Simulation summary

| compound | space group | system | method | remark | surface energy γ [J m-2] |
|---|---|---|---|---|---|
| Sc3CAs | Cmcm | (100) surface, 7.1 Å film | PET-OMat-S (machine-learned potential) | - | 1.4 |
| Cd₂STe(112̄0) slab | R3m, No. 160 | 4.4 Å film | GGA-PBEsol | - | 0.2 |
| Cs₄RbCuSb₂(101̄0) slab | R3̄m, No. 166 | 9.1 Å film | PET-OMat-S (machine-learned potential) | - | 0.2 |
| CrTi₂ZrN₄(112̄0) slab | R3m, No. 160 | 4.6 Å film | SevenNet-0 (machine-learned potential) | - | 2.0 |
| Ti2Ru3Ga | P4/mmm | (101) surface, 11.5 Å film | vdW-DF-C09 | doubtful: it includes the strain energy of another functional's geometry | 3.3 |
| CdZn₄S₂Te₃(112̄0) slab | R3m, No. 160 | 8.3 Å film | PBEsol+D3(BJ) | doubtful: it includes the strain energy of another functional's geometry | 0.6 |
| HgSnBi2 | R-3m | (11-20) surface, 6.6 Å film | GGA-PBEsol | - | 0.5 |
| Ru₂Si(010) slab | Pnma, No. 62 | 8.0 Å film | GGA-PBEsol | - | 2.6 |
| La₄Y₄Sc(100) slab | I4/mmm, No. 139 | 10.6 Å film | HSE | doubtful: it includes the strain energy of another functional's geometry | 1.0 |
| LuFe₂Si₂(100) slab | I4/mmm, No. 139 | 7.7 Å film | HSE | doubtful: it includes the strain energy of another functional's geometry | 1.0 |
| Y₄Ag(101) slab | I4/mmm, No. 139 | 10.4 Å film | WC | doubtful: it includes the strain energy of another functional's geometry | 1.2 |
| Y2ScGaN4 | C2/m | (010) surface, 8.1 Å film | MACE-MPA-0+D3(BJ) (machine-learned potential) | - | 2.4 |